Calculated properties

| formula | system | functional | remark | result |
|---|---|---|---|---|
| amorphous In-Ga-Zn oxide (In:Ga:Zn = 1:4:1) | 48 Ga atoms, defect-free, quenched sample 4 | LAK on r2SCAN geometries | such values missed their lab check; a learned potential made the glass | mean size of the quadrupole coupling C_Q of ⁷¹Ga (over all) 15.9 MHz; mean size of the quadrupole coupling C_Q of ⁷¹Ga (over the 27 bonded to 4 O) 16.5 MHz; mean size of the quadrupole coupling C_Q of ⁷¹Ga (over the 19 bonded to 5 O) 15.2 MHz |
| amorphous oxide of Ga and Zn in the atomic ratio 1:5 | 12 Ga atoms, pristine structure from quench run 3 | r2SCAN with semicore states | such values missed their lab check; a learned potential made the glass | mean size of the quadrupole coupling C_Q of ⁷¹Ga (over all) 15.6 MHz; mean size of the quadrupole coupling C_Q of ⁷¹Ga (over the 11 bonded to 4 O) 16.2 MHz |
| amorphous In-Ga-Zn oxide (In:Ga:Zn = 1:3:6) | 21 Ga atoms, defect-free, quenched sample 5 | LAK on r2SCAN geometries | such values missed their lab check; a learned potential made the glass | mean size of the quadrupole coupling C_Q of ⁷¹Ga (over all) 15.9 MHz; mean size of the quadrupole coupling C_Q of ⁷¹Ga (over the 15 bonded to 4 O) 14.7 MHz; mean size of the quadrupole coupling C_Q of ⁷¹Ga (over the 6 bonded to 5 O) 18.7 MHz |